DFT results

## A15 Mo3Sn, Ge on the Mo site, 1/24 substitution
r2SCAN+D3(BJ)-ATM results
density of states within about 0.4 eV of the Fermi energy: 0.565 states/eV per atom

## tetragonal Ti2Ni2Sn (P42/mnm)
r²SCAN results
density of states within about 0.4 eV of the Fermi energy: 0.533 states/eV per atom

## A15 niobium-germanium
LDA results
density of states within about 0.4 eV of the Fermi energy: 1.124 states/eV per atom

## hexagonal Ba4MgAg2 (P63/mmc)
r²SCAN results
density of states within about 0.4 eV of the Fermi energy: 0.911 states/eV per atom

## orthorhombic LaYCo4 (Pmmm)
GGA-PBEsol results
density of states within about 0.4 eV of the Fermi energy: 1.015 states/eV per atom
near-EF spin polarization: -48.94 %
maximum site-projected spin moment: 0.833 μB

## Hf3Zr2C2N3 (C2/m), Bi substituting for Hf (next to 3 C and 3 N), 1 in 9
HSE03 results
density of states within about 0.4 eV of the Fermi energy: 0.202 states/eV per atom

## tetragonal MgPt2 (I41/amd), Pb on the Mg site, 1/8 substitution
HSE06 results
density of states within about 0.4 eV of the Fermi energy: 0.303 states/eV per atom

## LiFePb2O6 (R3), neutral O vacancy (next to 1 Fe), 40-atom cell
GGA-PBEsol results
density of states within about 0.4 eV of the Fermi energy: 0.327 states/eV per atom
near-EF spin polarization: -37.51 %
total spin moment per cell: 6.284 μB
maximum site-projected spin moment: 1.543 μB

## ZrCu4Al8 (Immm), neutral C interstitial, 26-atom cell
r²SCAN results
density of states within about 0.4 eV of the Fermi energy: 0.291 states/eV per atom

## tetragonal V8W (I4/mmm), Nb on the vanadium site (14-fold site), 1/24 substitution
BEEF-vdW results
density of states within about 0.4 eV of the Fermi energy: 1.486 states/eV per atom

## orthorhombic Ba2Pt3Ga (Pmm2)
LDA results
density of states within about 0.4 eV of the Fermi energy: 0.513 states/eV per atom

## monoclinic Mg3Ag2Ga9 (C2/m)
r2SCAN-L results
density of states within about 0.4 eV of the Fermi energy: 0.283 states/eV per atom

## cubic Sr2TiAlO6 (Fm-3m)
r2SCAN+SOC results
density of states within about 0.4 eV of the Fermi energy: 0.460 states/eV per atom

## ScPd2Cu (P4/mmm)
HSE12s results
density of states within about 0.4 eV of the Fermi energy: 0.273 states/eV per atom

## orthorhombic Mo3VSe8 (Pmm2), neutral Se vacancy (site 2 of 4), supercell size: 24 atoms
LDA results
density of states within about 0.4 eV of the Fermi energy: 0.340 states/eV per atom
total spin moment per cell: 0.000 μB
maximum site-projected spin moment: 0.000 μB

## orthorhombic ZrTi2N4 (Cmcm)
r2SCAN+rVV10 results
density of states within about 0.4 eV of the Fermi energy: 0.075 states/eV per atom